First-principles data

At the TASK level, an O vacancy with added F near the interface of SiO2 on the polar faces of 4H-SiC (2.6 Å into the amorphous SiO2 from interface 1, the Si face, (0001), of 4H-SiC against SiO2) (remark: one site in one model; the passivant doesn't stay bonded at the defect; a nearby site is lower; a lower state of another sort isn't counted; the same calculation in HSE06 missed its lab check) shows a (+1/0) charge transition level above the VBM of 4H-SiC of 1.36 eV and a (0/-1) charge transition level above the VBM of 4H-SiC of 2.18 eV.